We ran r²SCAN on Rh₃Ca₂Sb (space group R3̄m) and found that its density of states at the Fermi level with spin-orbit coupling is 0.53 per eV per atom.
We ran r²SCAN on AlTaNi₂ (space group Fm3̄m) and found that its density of states at the Fermi level with spin-orbit coupling is 0.53 per eV per atom and its E_coh with spin-orbit coupling is 5.53 eV/atom.
We ran r²SCAN+rVV10 on PdY₅Sb₂ (space group Pnma) and found that its density of states at the Fermi level with spin-orbit coupling is 0.55 per eV per atom.
When Ga₃Au₃Pd (space group C2/m) is calculated with r²SCAN, the density of states at the Fermi level with spin-orbit coupling is 0.24 per eV per atom.
When Ba2ZnSn (space group Fm-3m) is calculated with r²SCAN, the density of states at the Fermi level with spin-orbit coupling is 0.03 per eV per atom.
When La5RuSn3 (space group P63/mcm) is calculated with r²SCAN, the density of states at the Fermi level with spin-orbit coupling is 0.72 per eV per atom.
We ran r²SCAN on Sn₉Y₂Sr (space group P4/mmm) and found that its density of states at the Fermi level with spin-orbit coupling is 0.55 per eV per atom.
When CuPaPO (space group P4/nmm) is calculated with r²SCAN, the density of states at the Fermi level with spin-orbit coupling is 0.65 per eV per atom.
When Rh₅Hf (space group Cmmm) is calculated with r²SCAN, the density of states at the Fermi level with spin-orbit coupling is 1.17 per eV per atom and the E_coh with spin-orbit coupling is 5.87 eV/atom.
We ran r²SCAN on YPd9Bi2 (space group P4/mmm) and found that its density of states at the Fermi level with spin-orbit coupling is 0.45 per eV per atom.
When RuNi₄W (space group Cmmm) is calculated with r²SCAN, the density of states at the Fermi level with spin-orbit coupling is 0.94 per eV per atom and the E_coh with spin-orbit coupling is 5.31 eV/atom.
We ran r²SCAN on Np₂PtRbS₄ (space group Cmcm) and found that its density of states at the Fermi level with spin-orbit coupling is 0.35 per eV per atom.
We ran r²SCAN on IrGaSn3 (space group C2/m) and found that its density of states at the Fermi level with spin-orbit coupling is 0.32 per eV per atom.
We ran r²SCAN+rVV10 on Sn3Bi2 (space group Immm) and found that its density of states at the Fermi level with spin-orbit coupling is 0.45 per eV per atom.
When NiPd9Pt2 (space group P4/mmm) is calculated with r²SCAN, the density of states at the Fermi level with spin-orbit coupling is 1.38 per eV per atom.
When Ga₂CuIr₂CoTi₂ (space group P4̄m2) is calculated with r²SCAN, the density of states at the Fermi level with spin-orbit coupling is 0.56 per eV per atom.